Boltzmann equation in r²SCAN predicts that indium antimonide (temperature: 300) has a mean fractional phonon linewidth at room temperature from r²SCAN Boltzmann transport calculations of 0.99 % and a proportion of κL due to wave-like phonon tunnelling at room temperature (Boltzmann equation, r2SCAN) of 0.66 %.

Boltzmann equation in r²SCAN gives MnTaO4 (space group P21/c) (temperature: 300) a mean fractional phonon linewidth at room temperature from r²SCAN Boltzmann transport calculations of 3.31 % and a proportion of κL due to wave-like phonon tunnelling at room temperature (Boltzmann equation, r2SCAN) of 10.54 %.

Boltzmann equation in r²SCAN+rVV10 predicts that Sb2AsS2 (space group C2/m) has a mean fractional phonon linewidth at room temperature from r²SCAN Boltzmann transport calculations of 10.79 %.

Boltzmann equation in r²SCAN+rVV10 predicts that ordered Mg0.2Hg0.8Te (space group I-4m2) has a mean fractional phonon linewidth at room temperature from r²SCAN Boltzmann transport calculations of 9.90 %.

Boltzmann equation in r²SCAN+rVV10 gives Sn2Sb2Se5 (space group P-3m1) a mean fractional phonon linewidth at room temperature from r²SCAN Boltzmann transport calculations of 12.83 %.

Boltzmann equation in r²SCAN+rVV10 predicts that K2ZrTe3 (space group P21/c) has a mean fractional phonon linewidth at room temperature from r²SCAN Boltzmann transport calculations of 9.47 %.

Boltzmann equation in r²SCAN+rVV10 predicts that ordered Ag2Te0.5S2.5 (space group I4/m) has a mean fractional phonon linewidth at room temperature from r²SCAN Boltzmann transport calculations of 11.10 %.

Boltzmann equation in r²SCAN gives RbBS2 (space group R-3c) a mean fractional phonon linewidth at room temperature from r²SCAN Boltzmann transport calculations of 20.00 %.

Boltzmann equation in r²SCAN gives In6Se7 (space group P21/m) a mean fractional phonon linewidth at room temperature from r²SCAN Boltzmann transport calculations of 8.97 %.

Boltzmann equation in r²SCAN+rVV10 gives Sn8Te7Se (space group R3m) a mean fractional phonon linewidth at room temperature from r²SCAN Boltzmann transport calculations of 3.35 %.

Boltzmann equation in r²SCAN gives La3GaTe2 (space group C2/m) (temperature: 300) a mean fractional phonon linewidth at room temperature from r²SCAN Boltzmann transport calculations of 0.56 % and a proportion of κL due to wave-like phonon tunnelling at room temperature (Boltzmann equation, r2SCAN) of 3.17 %.

Boltzmann equation in r²SCAN+rVV10 gives KCaAg2Te4 (space group I4mm) a mean fractional phonon linewidth at room temperature from r²SCAN Boltzmann transport calculations of 16.70 %.